{"compound": "Ru2AgCuNi2", "space_group": "Pm", "method": "HSEsol", "net magnetic moment [μB per atom]": 0.9}